Simulation summary

Crystal & Symmetry & Case & Method & Remark & Result \\
\hline
B1 ZrN & - & (110) facet, 6.4 Å film & LDA & - & density of states within about 0.2 eV of the Fermi energy 0.461 states/eV per atom \\
L21 TiFe₂Sn & - & (110) facet, 6.3 Å film & WC & doubtful & density of states within about 0.2 eV of the Fermi energy 1.390 states/eV per atom \\
fcc La & Fm-3m & (001) surface, 7.7 Å film & PBEsol & - & density of states within about 0.2 eV of the Fermi energy 1.237 states/eV per atom \\
PdAl₂ & Fm-3m, No. 225 & - & AM05 & - & density of states within about 0.2 eV of the Fermi energy 0.386 states/eV per atom; Fermi velocity averaged over the Fermi surface 10.65 10⁵ m/s \\